First-principles data

## Ba2HfTaO6 (Fm-3m, no. 225), cesium-for-barium substitution, 1 in 8
r²SCAN+SOC results
substitution energy E_sub: 1.46 eV

## Ta3B4 (Immm, no. 71), bismuth-for-tantalum substitution (7-fold site), 1 in 15
DFT (PBEsol) results
substitution energy E_sub: 7.42 eV

## NbS (P-3m1, no. 164), iodine-for-sulfur substitution, 1 in 18
DFT (r2SCAN) results
substitution energy E_sub: 3.60 eV

## 1T-HfS2 (P-3m1), Ir substituting for Hf, 1 in 9
hybrid DFT (HSE06) results
remark: doubtful: it includes the strain energy of another functional's geometry
substitution energy E_sub: 5.36 eV

## Cu2Al2STe3 (C2, no. 5), antimony-for-sulfur substitution, 1 in 4
DFT (PBEsol) results
substitution energy E_sub: 2.11 eV

## Ti5Pd (Cmmm), V substituting for Ti (site 2 of 3), 1 in 20
SevenNet-0 (machine-learned potential) results
substitution energy E_sub: 0.34 eV

## Hf3Si2 (P4/mbm, no. 127), platinum-for-hafnium substitution (4-fold site), 1 in 24
SevenNet-0 (machine-learned potential) results
substitution energy E_sub: 0.20 eV

## Bi2Pd (Pa-3, no. 205), tin-for-bismuth substitution, 1 in 16
DFT (r2SCAN) results
substitution energy E_sub: -0.02 eV

## GaAlAs2 (P3m1, no. 156), tin-for-gallium substitution (site 1 of 3), 1 in 12
MACE-MPA-0+D3(BJ) (machine-learned potential) results
substitution energy E_sub: 0.68 eV

## alpha′-Ag3In (Pm-3m, no. 221), germanium-for-silver substitution, 1 in 24
DFT (PBEsol) results
remark: doubtful
substitution energy E_sub: 0.50 eV

## Ca3Al2P4 (C2/c, no. 15), selenium-for-phosphorus substitution (6-fold site), 1 in 16
hybrid DFT (HSE06) results
remark: doubtful: it includes the strain energy of another functional's geometry
substitution energy E_sub: 0.33 eV

## MgFeAlO4 (Imma, no. 74), chlorine-for-oxygen substitution (next to 2 Al, 1 Fe and 1 Mg), 1 in 16
DFT (r2SCAN) results
substitution energy E_sub: 3.17 eV

## Ga2PSb (I-42d, no. 122), germanium-for-phosphorus substitution, 1 in 10
DFT (PBEsol) results
substitution energy E_sub: 1.12 eV

## In3AsSSe2 (Pmn21), Sb substituting for As, 1 in 4
PBEsol+D3(BJ) results
remark: doubtful: it includes the strain energy of another functional's geometry
substitution energy E_sub: 0.60 eV

## wurtzite-stannite Cu2CdSiS4, chromium-for-cadmium substitution, 1 in 4
PET-OMat-S (machine-learned potential) results
substitution energy E_sub: 0.82 eV

## TiNi4P2 (P4_2/mnm, no. 136), tellurium-for-phosphorus substitution, 1 in 8
r²SCAN+rVV10 results
substitution energy E_sub: 2.64 eV

## Sb2AsS2 (C2/m, no. 12), tin-for-arsenic substitution, 1 in 6
DFT-LDA results
substitution energy E_sub: 0.61 eV

## Ga4As3Bi (P-43m, no. 215), tin-for-bismuth substitution, 1 in 4
DFT (PBEsol) results
remark: doubtful
substitution energy E_sub: 0.18 eV

## ZrZn3 (P63/mmc), W substituting for Zr, 1 in 6
r²SCAN+SOC results
substitution energy E_sub: 2.59 eV

## YAg2Al2 (Cmme, no. 67), indium-for-aluminum substitution (5-fold site), 1 in 12
OFR2 results
remark: doubtful: it includes the strain energy of another functional's geometry
substitution energy E_sub: 0.30 eV

## V3Al2C (P4132), Cd substituting for Al, 1 in 8
MS-PBEl results
substitution energy E_sub: 1.14 eV

## Ti3Sn (Pm-3m, no. 221), beryllium-for-tin substitution, 1 in 8
DFT (PBEsol) results
substitution energy E_sub: 1.29 eV

## YRh2NiB (P2/m), Cu substituting for Ni, 1 in 6
hybrid DFT (HSE06) results
substitution energy E_sub: 0.88 eV

## Zr5Al3N (P6_3/mcm, no. 193), phosphorus-for-nitrogen substitution, 1 in 4
hybrid DFT (HSE06) results
remark: doubtful: it includes the strain energy of another functional's geometry
substitution energy E_sub: 0.89 eV